At the DFT-PBEsol level, a (0 1 0)-oriented surface of NbW3Ti2C6 (niobium tungsten titanium carbide) (C2/m) (9.2 Å film) shows a mean density of states in a window of roughly ±0.2 eV centred on EF of 0.420 states/eV per atom. At the PBE+D3(BJ) level, a sheet of SnPtS2Se2 (C2/m) (3 layers) shows an electron affinity of 4.88 eV. According to DFT-PBEsol, the neutral aluminum vacancy in 2H-CuAlO2 (P63/mmc) (32-atom cell, from the pure elements) has a defect formation enthalpy ΔHf of 9.69 eV. At the DFT-r2SCAN level, the C40 CrSi2 (0001) surface (10.6 Å film) (remark: doubtful: it includes the strain energy of another functional's geometry) shows a γ_surf of 2.01 J m-2. At the DFT-PBEsol level, the (010) surface of B4N3P (Cm) (5.5 Å film) (remark: doubtful: the cells may differ in a second way, such as a distortion that only some of them made, so their differences needn't come from the stated change) shows a computed bandgap energy of 2.61 eV. At the DFT-PBEsol level, the neutral phosphorus vacancy (site 1 of 2) in ordered AlP0.75As0.25 (Amm2) (32-atom cell, from the pure elements) shows a defect formation enthalpy ΔHf of 3.97 eV. At the DFT-PBEsol level, an aluminum dopant on a zinc site in cubic perovskite RbZnF3 (Pm-3m) (1 in 8) shows a unit cell dimension a of 4.129 angstrom, an average distance from the dopant site to its 6 nearest neighbors of 1.841 angstrom and a per-atom volume change ΔV/V0 of 1.357 %. At the rev-vdW-DF2 level, a sheet of 1T-VS2 (4 layers) shows a mean density of states in a window of roughly ±0.2 eV centred on EF of 0.722 states/eV per atom. At the RPBE level, the B1 LiCl (1 1 0) surface (14.6 Å film) shows an electron affinity of 1.54 eV. According to PET-MAD-S 1.6 (machine-learned potential), the (10-11) surface of C (R-3) (7.1 Å film, hydrogen-capped) has an excess energy per unit surface area vs. the bulk and free H2 molecules of -1.674 J m-2. At the DFT (LDA) level, the (11-20) surface of wurtzite BeSe (P63mc) (14.6 Å film) shows an electron affinity of 3.18 eV. At the DFT-PBEsol level, the Heusler LiPd2Ga (1 1 0) surface (8.4 Å film) shows a γ_surf of 1.27 J m-2. At the PET-MAD-S 1.6 (machine-learned potential) level, a platinum dopant on a silver site in Ta-Ag-Al compound Ta2AgAl5 (P4/mmm) (1 in 4) shows a substitutional energy of -1.53 eV. At the DFT-r2SCAN level, a sheet of Cr2MoS6 (chromium molybdenum sulfide) (C2/m) (2 layers) shows a computed bandgap energy of 0.00 eV. At the MACE-MPA-0 (machine-learned potential) level, PtNiGeSi (Pmc21) shows a lowest ω_opt(Γ) (< 0 if imaginary) of 59.51 cm-1. At the SevenNet-0 (machine-learned potential) level, the Ta-W-Mo compound Ta3WMo2 (Amm2) shows an isotropic aggregate VS of 1.526 km/s and a ΘD (elastic) of 200.5 K. According to DFT-PBE, a sheet of HfZrS3Te (Cm) (1 layer) (remark: doubtful: it includes the strain energy of another functional's geometry) has a heat of formation of -1.39 eV/atom. According to DFT-r2SCAN, SnGe5C6 (Cm) has a mean atomic volume of 12.6 Å³/atom. As measured, the (110) surface of GaAs (F-43m) has a surface energy of 0.73 J/m² (single crystal, (110) face, indentation bend fracture). According to DFT-PBEsol, the zinc-blende GaAs (1 1 0) surface (F-43m) (22.4 Å film) (remark: doubtful: it includes the strain energy of another functional's geometry) has a γ_surf of 0.68 J m-2. According to DFT-PBE, the KCaCO3F (11-20) surface (P-6m2) (7.7 Å film) has an average nearest-neighbor distance ⟨dNN⟩ of 1.784 angstrom, a slab thickness between the outermost nuclei of 7.257 angstrom and a shortest interatomic distance d_min of 1.270 angstrom. At the DFT-PBE level, a (110) film of InTe (about 11 Å thick, with Pb for the outermost In) shows a mean density of states in a window of roughly ±0.2 eV centred on EF of 0.377 states/eV per atom. According to DFT-PBEsol, a phosphorus dopant on an arsenic site in chalcopyrite ZnGeAs2 (I-42d) (1 in 16) (remark: doubtful: it includes the strain energy of another functional's geometry) has a substitutional energy of -0.10 eV. At the DFT-PBEsol level, Hf5C2N3 (C2/m) shows a mean density of states in a window of roughly ±0.4 eV centred on EF of 0.228 states/eV per atom. According to rev-vdW-DF2, a sheet of AlB5N6 (Cm) (2 layers) (remark: doubtful) has an ionization potential of 5.77 eV. According to DFT (LDA), Sb substituting for Te (site 1 of 2) in W2SSeTe2 (P3m1) (1 in 8) (remark: doubtful: it includes the strain energy of another functional's geometry) has a substitutional energy of 0.89 eV. According to PBE+D3(BJ), NbWO4 (P-6m2) has a unit cell dimension a of 2.892 angstrom and a c lattice constant of 9.855 angstrom. According to DFT-PBE, the ordered Ga0.6Al0.4P (11-20) surface (R3m) (5.8 Å film) has an average nearest-neighbor distance ⟨dNN⟩ of 2.357 angstrom, a slab thickness between the outermost nuclei of 4.312 angstrom and a shortest interatomic distance d_min of 2.337 angstrom. According to DFT-PBE, a (11-20)-oriented surface of Ir-Pt-Au compound IrPtAu2 (P-6m2) (6.9 Å film) (remark: doubtful: it includes the strain energy of another functional's geometry) has a γ_surf of 1.30 J m-2. According to DFT-PBEsol, a bismuth dopant on a silicon site in ordered Ge0.875Si0.125 (P3m1) (1 in 4) (remark: doubtful) has a substitutional energy of 0.89 eV. At the revPBE level, N substituting for O (site 1 of 6) in Pb3ZrTi2O9 (Pmm2) (11.1% N) shows a net magnetic moment of the simulation cell (spin only) of 0.935 Bohr magnetons and a maximum local spin moment of 0.239 Bohr magnetons. At the DFT-PBE level, the antifluorite Mg2Si (1 1 0) surface (11.2 Å film) shows an electron affinity of 3.71 eV. At the DFT (LDA) level, a neutral In vacancy in zinc-blende InP (F-43m) (32-atom cell) (remark: doubtful: the moment doesn't fit the electron count, so bands are partly filled on this k-mesh) shows a net magnetic moment of the simulation cell (spin only) of 1.871 Bohr magnetons and a maximum local spin moment of 0.307 Bohr magnetons.